Formula, Symmetry, Method, Bulk modulus [GPa]
MoPd3Si5, P3m1, GGA-PBEsol, 149